Computed values

Zr₃Ru₄Ga [R-3m], neutral Zr vacancy (14-fold site), 32-site supercell by HSE => D(E) averaged from about 0.4 eV below to about 0.4 eV above E_F 0.381 states/eV per atom
Ti₃Ni₂Au₃ [P-62m], Sc dopant on a Ti site, on 1 of 9 sublattice sites by TASK (remark: doubtful: the average over energy may be far from the value at the Fermi level itself, and can even change the other way) => D(E) averaged from about 0.4 eV below to about 0.4 eV above E_F 0.670 states/eV per atom
Ba₃Zr₂TaO₉ [P-3m1], F dopant on an O site (next to 2 Zr), on 1 of 18 sublattice sites by GGA-PBEsol => D(E) averaged from about 0.4 eV below to about 0.4 eV above E_F 0.214 states/eV per atom
Zr₂TiGe₂ [P4/mbm], neutral Ti vacancy, 30-site supercell by WC => D(E) averaged from about 0.4 eV below to about 0.4 eV above E_F 0.775 states/eV per atom
Ni₆Ga₈Al [R-3] by GGA-PBEsol => D(E) averaged from about 0.4 eV below to about 0.4 eV above E_F 0.289 states/eV per atom, Hill shear modulus 77.11 GPa, modulus of elasticity (Hill average) 196.2 GPa, elastic tensor component C11 238.0 GPa, elastic tensor component C12 92.68 GPa, elastic tensor component C13 80.51 GPa
Ni5Al3 [Cmmm], Fe substituting for Al (next to 4 Al and 8 Ni), 1 in 12 by HSE => D(E) averaged from about 0.4 eV below to about 0.4 eV above E_F 0.284 states/eV per atom, spin polarisation in the vicinity of the Fermi level 5.17 %, net μ_spin per cell 4.171 Bohr magnetons, largest atomic spin magnetic moment 3.356 Bohr magnetons
VGe₂ [I4/mmm], neutral O interstitial, 27-site supercell by AM05 => D(E) averaged from about 0.4 eV below to about 0.4 eV above E_F 0.483 states/eV per atom
Ba₃CaAu [Pm-3m] by GGA-PBEsol => D(E) averaged from about 0.4 eV below to about 0.4 eV above E_F 1.223 states/eV per atom